First-principles data

According to DFT-HSE06, NaSrBiO3 (P2_1/m) has a theoretical bandgap energy of 3.31 eV.

According to DFT-r2SCAN, Sc4C2BiS (P-6m2) has a theoretical bandgap energy of 0.00 eV.

At the DFT-HSE06 level, TaFeRuIr (Pmmm) shows a theoretical bandgap energy of 0.00 eV.

At the DFT-HSE06 level, C11H13NO4 (P-1) shows a theoretical bandgap energy of 3.89 eV.

At the DFT-r2SCAN level, LaMgCu2Zn2 (P-3m1) shows a theoretical bandgap energy of 0.00 eV.

According to DFT-HSE06, NaMgCo2F8 (Cmmm) has a theoretical bandgap energy of 0.57 eV.

According to GW (G₀W₀@r²SCAN), Ba2MoO5 (Pna2_1) has a theoretical bandgap energy of 4.61 eV.

At the DFT-HSE06 level, Ba2CdS2F2 (P-4m2) shows a theoretical bandgap energy of 3.35 eV.

At the DFT-HSE06 level, Li6NiFe(CO3)2(PO4)2 (Pm) shows a theoretical bandgap energy of 3.46 eV.

At the DFT-r2SCAN level, Li4Ir2GaSi (P-4m2) shows a theoretical bandgap energy of 0.00 eV.

At the DFT-HSE06 level, CaPd2F6 (C2/c) shows a theoretical bandgap energy of 2.73 eV.

According to DFT-HSE06, YWO4 (Cmmm) has a theoretical bandgap energy of 1.74 eV.

According to DFT-HSE06, ThTe2I2 (C2/m) has a theoretical bandgap energy of 1.43 eV.

According to DFT-HSE06, Cu3O3F (P-1) has a theoretical bandgap energy of 1.38 eV.

At the DFT-HSE06 level, KZnRuCl6 (P312) shows a theoretical bandgap energy of 2.04 eV.

At the DFT-HSE06 level, BaSr3Ca2Mo2O12 (R3m) shows a theoretical bandgap energy of 3.43 eV.

According to DFT-r2SCAN, Ca2YSnO (P4/mmm) has a theoretical bandgap energy of 0.00 eV.

According to r²SCAN+rVV10, C10H17N3PbS2 (P-1) has a theoretical bandgap energy of 2.33 eV.

According to DFT-r2SCAN, CaMgTl2 (Fm-3m) has a theoretical bandgap energy of 0.00 eV.

At the DFT-HSE06 level, Tl3Pu2SnTe6 (C2/m) shows a theoretical bandgap energy of 0.00 eV.

At the DFT-r2SCAN level, TlScF4 (C2/c) shows a theoretical bandgap energy of 4.94 eV.

At the DFT-r2SCAN level, KYO2 (P6_3/mmc) shows a theoretical bandgap energy of 4.69 eV.

At the DFT-HSE06 level, VRuBi (P4/nmm) shows a theoretical bandgap energy of 0.00 eV.

At the r²SCAN+rVV10 level, Tl2PtBr2Cl4 (I4/mmm) shows a theoretical bandgap energy of 1.34 eV.